DFT results

rVV10 predicts that Hg₂Sb₁₂Se₇Te₁₄ in No. 1 (close pair) (remark: doubtful) has a pair association energy (negative favors association) of 0.004 eV.
r2SCAN+rVV10 predicts that a (101)-oriented SrGaAlSe₄ surface in No. 125 (12.0 Å film) has a surface energy σ of 0.73 J/m².